{"compound": "monoclinic Ga2S3", "space_group": "Cc", "method": "LDA", "hole effective mass (harmonic mean over directions) [m_0]": 1.280}
{"compound": "PbZn₆S₇", "space_group": "R3m", "method": "PBEsol", "hole effective mass (harmonic mean over directions) [m_0]": 0.532}
{"compound": "CsLaOTe", "space_group": "R3m", "method": "PBEsol", "hole effective mass (harmonic mean over directions) [m_0]": 0.466, "shear modulus (VRH average) [GPa]": 16.11, "Young's modulus (Voigt–Reuss–Hill average) [GPa]": 42.49, "elastic tensor component C11 [GPa]": 76.96, "elastic tensor component C12 [GPa]": 38.84}
{"compound": "C₄H₁₂CuN₂O₄", "space_group": "P2₁/c", "method": "rVV10", "remark": "doubtful", "hole effective mass (harmonic mean over directions) [m_0]": 5.497}
{"compound": "Cs₆OSe₂", "space_group": "P3̄m1", "system": "lattice parameters set to Rb₆OSe₂ values", "method": "MVS", "remark": "doubtful", "hole effective mass (harmonic mean over directions) [m_0]": 3.041}
{"compound": "Hf₂MoWO₁₀", "space_group": "Pm", "method": "PBEsol", "remark": "doubtful", "hole effective mass (harmonic mean over directions) [m_0]": 2.554}
{"compound": "CaMgS₂", "space_group": "Pmmn", "method": "PBEsol", "hole effective mass (harmonic mean over directions) [m_0]": 0.593, "shear modulus (VRH average) [GPa]": 16.99, "Young's modulus (Voigt–Reuss–Hill average) [GPa]": 46.50, "ν_H": 0.368, "longitudinal sound velocity v_l (polycrystalline) [km/s]": 5.669}
{"compound": "WO₃", "space_group": "Pbcn", "method": "HSE06", "remark": "doubtful", "hole effective mass (harmonic mean over directions) [m_0]": 1.858}
{"compound": "Cd₅Zn₂S₆Se", "space_group": "R3m", "method": "AK13", "hole effective mass (harmonic mean over directions) [m_0]": 0.603}
{"compound": "tetragonal zircon BiVO₄", "space_group": "I4₁/amd", "system": "biaxially strained by -0.8% in the (100) plane", "method": "r2SCAN", "hole effective mass (harmonic mean over directions) [m_0]": 0.740, "strain energy E_s [meV atom⁻¹]": 1.930, "mean in-plane normal stress in the tension-positive convention [GPa]": -2.448}
{"compound": "C₇H₈N₄Se", "space_group": "P2₁", "method": "LDA", "remark": "doubtful", "hole effective mass (harmonic mean over directions) [m_0]": 3.441}
{"compound": "BiCrBr₆", "space_group": "C2", "method": "rVV10", "hole effective mass (harmonic mean over directions) [m_0]": 2.310, "largest local spin magnetic moment μ_spin [μ_B]": 2.864}
{"compound": "Ba₃SnHf₂O₉", "space_group": "P4/mmm", "system": "under an applied pressure of 1.5 GPa", "method": "TPSS", "hole effective mass (harmonic mean over directions) [m_0]": 1.301}
{"compound": "TlInB₂O₆", "space_group": "R3̄", "system": "biaxially strained by -2% in the (112̄0) plane", "method": "LDA", "hole effective mass (harmonic mean over directions) [m_0]": 1.287, "strain energy E_s [meV atom⁻¹]": 6.483, "mean in-plane normal stress in the tension-positive convention [GPa]": -4.912}
{"compound": "BaIn2O4", "space_group": "R-3m", "method": "r2SCAN+rVV10", "remark": "doubtful", "hole effective mass (harmonic mean over directions) [m_0]": 2.643}
{"compound": "RuAgF6", "space_group": "P-31c", "system": "at 5 GPa", "method": "r2SCAN", "remark": "doubtful", "hole effective mass (harmonic mean over directions) [m_0]": 1.742}
{"compound": "Rb₂Ag₂ZrSe₄", "space_group": "C222", "system": "under an applied pressure of 2 GPa", "method": "r2SCAN", "hole effective mass (harmonic mean over directions) [m_0]": 0.938, "median optical excitation energy [eV]": 5.370}
{"compound": "Te₂Se", "space_group": "P6₃mc", "system": "[0001] axis strained uniaxially by +1.5%", "method": "TASK", "remark": "doubtful", "hole effective mass (harmonic mean over directions) [m_0]": 0.445}
{"compound": "Si₂H₂Cl₄", "space_group": "P2₁/c", "system": "lattice parameters set to Ge₂H₂Cl₄ values", "method": "r2SCAN+rVV10", "remark": "doubtful", "hole effective mass (harmonic mean over directions) [m_0]": 4.431}
{"compound": "KTlI₂", "space_group": "R3̄m", "system": "under an applied pressure of 8 GPa", "method": "N12", "hole effective mass (harmonic mean over directions) [m_0]": 0.535}
{"compound": "C₈H₆Cl₄", "space_group": "P1̄", "system": "lattice parameters set to C₈H₆Br₄ values", "method": "r2SCAN+D4", "remark": "doubtful", "hole effective mass (harmonic mean over directions) [m_0]": 4.338}
{"compound": "OsCl₄", "space_group": "Cmmm", "method": "rev-vdW-DF2", "remark": "doubtful: the gap is so narrow that the bands may be inverted", "hole effective mass (harmonic mean over directions) [m_0]": 2.011}
{"compound": "CaCuAuGeS₄", "space_group": "C2", "method": "PBEsol", "hole effective mass (harmonic mean over directions) [m_0]": 0.927}
{"compound": "Ca4Bi4O8IBr3", "space_group": "Cm", "system": "-1.5% biaxial strain in the (010) plane", "method": "r2SCAN", "hole effective mass (harmonic mean over directions) [m_0]": 1.715, "strain energy E_s [meV atom⁻¹]": 3.205, "mean in-plane normal stress in the tension-positive convention [GPa]": -1.494}